| compound | symmetry | system | theory | γ_(100) for the most stable termination [J m-2] | (100) work function for the energetically most favorable termination [eV] |
|---|---|---|---|---|---|
| Te2Y5 | C2/c | face: (1 0 0) | r2SCAN meta-GGA | 0.59 | 2.87 |
| HfNi2Sb | P63/mmc | face: (1 0 0) | r2SCAN meta-GGA | 0.93 | 4.77 |
| C2SiV4 | P63/mmc | face: (1 0 0) | r2SCAN meta-GGA | 2.41 | 4.26 |
| ordered W0.5Mo0.5C | Pmm2 | face: (1 0 0) | r2SCAN meta-GGA | 3.60 | 4.90 |